First-principles data

Calculations on Hf4TiAl3C7 (space group P3m1, No. 156) with r²SCAN yield a B0 of 217 GPa.
Calculations on the (11-1) surface of FeSbO2F2 (space group C2/c) with r2SCAN+U yield an IP of 6.38 eV.